Computed values

Co-Al compound CoAl in R-3m, no. 166, R-3m configuration by optB88-vdW -> average DOS within approximately ±0.4 eV of the Fermi level 0.934 states/eV per atom, degree of spin polarisation around E_F -28.86 %, largest single-site spin moment (m_max) 0.637 Bohr magnetons
ordered Hf0.625Ti0.375N in C2/m, no. 12, [010], [001] shear strain component = +1.8% by PBEsol -> average DOS within approximately ±0.4 eV of the Fermi level 0.361 states/eV per atom, E(ε) − E(0) 1.843 meV per atom, stress in shear 3.136 GPa
tungsten tin sulfide WSn4S10 in P-3m1, no. 164 by PBEsol -> average DOS within approximately ±0.4 eV of the Fermi level 0.183 states/eV per atom
ordered Ni2Ge0.75Si0.25 in Pmm2, no. 25, uniaxially strained by +1.5% along [010] by PBEsol -> average DOS within approximately ±0.4 eV of the Fermi level 0.552 states/eV per atom, E(ε) − E(0) 2.068 meV per atom, uniaxial stress σ (positive in tension) 3.847 GPa
B4N3As in C2/m, no. 12, constrained to the B4N3P lattice by rVV10 -> average DOS within approximately ±0.4 eV of the Fermi level 0.148 states/eV per atom
sodium oxide NaO in Pm-3m, no. 221 by r2SCAN -> average DOS within approximately ±0.4 eV of the Fermi level 1.098 states/eV per atom, ΔE (vs. P-62m phase) 546.1 meV per atom
tungsten niobium sulfide WNb3S8 in P-6m2, no. 187, ε_biax = -1% in the (0001) plane by LDA (VWN) (remark: doubtful) -> average DOS within approximately ±0.4 eV of the Fermi level 0.516 states/eV per atom
Ga2NP in P3m1 by rev-vdW-DF2 -> average DOS within approximately ±0.4 eV of the Fermi level 0.220 states/eV per atom
NiAgAl3 in P3m1, +3.6% biaxial strain in the (0001) plane, other dimensions held by LDA -> average DOS within approximately ±0.4 eV of the Fermi level 0.225 states/eV per atom, E(ε) − E(0) 34.09 meV per atom, average of the two in-plane principal stresses (tension taken as positive) 9.300 GPa
Hf2TaNi2Si3 in Cm by TPSS -> average DOS within approximately ±0.4 eV of the Fermi level 0.432 states/eV per atom
tantalum niobium vanadium nitride Ta3Nb2VN6 in P-6, no. 174, uniaxially strained by +0.5% along [0001] by PBEsol -> average DOS within approximately ±0.4 eV of the Fermi level 0.166 states/eV per atom, E(ε) − E(0) 0.519 meV per atom, uniaxial stress σ (positive in tension) 2.939 GPa
palladium selenide PdSe2 in Pa-3, no. 205, ε_biax = -1.5% in the (111) plane by PBEsol -> average DOS within approximately ±0.4 eV of the Fermi level 0.559 states/eV per atom
cobalt nickel silicide CoNi3Si8 in R-3m, no. 166 by PBE -> average DOS within approximately ±0.4 eV of the Fermi level 0.228 states/eV per atom
ordered Si0.5Ge0.25Sn0.25 in Cm, no. 8, uniaxially strained by +0.5% along [100] by LDA -> average DOS within approximately ±0.4 eV of the Fermi level 0.118 states/eV per atom
Fe3TlSe3 in P63/m by PW91 -> average DOS within approximately ±0.4 eV of the Fermi level 0.580 states/eV per atom, degree of spin polarisation around E_F 40.08 %, largest single-site spin moment (m_max) 2.011 Bohr magnetons
Al3B5N4P4 in Cm, no. 8 by LAK -> average DOS within approximately ±0.4 eV of the Fermi level 0.114 states/eV per atom